According to ωB97X-D3(BJ), the product complex of the gas-phase abstraction MoCp2Cl2 + H → MoCp2Cl + HCl (multiplicity: doublet) has a length of the Mo–Cl bond that is cleaved in the reaction of 3.96 Å, a Mo-Cl Mayer bond order (bond broken by the reaction) of 0.05, a H–Cl distance (bond formed in the reaction) of 1.30 Å and a Mayer bond order of the new H–Cl bond made by the reaction of 0.89.